According to HSE06 ΔSCF on r²SCAN+rVV10 geometries, a surface O atom (bonded to 4 Zr; 2.6 Å below the surface's top heavy atom; one of 4 alike) of bare monoclinic ZrO2(001) (remark: its lab check passed, but had no case like this; the surface is metastable, as it has a lower form) has a core-level O 1s binding energy (from the vacuum level, calibrated to one measured line) of 535.79 eV and a core-level O 1s binding-energy shift (relative to the substrate's own line) of 0.11 eV.
According to r²SCAN-D4//ωB97X-D3(BJ), the gas-phase dissociative ionization e⁻ + HfCp2Br → HfCp2⁺ + Br + 2 e⁻ (remark: not checked against measurements) has a thermochemical threshold energy at 0 K of 10.18 eV.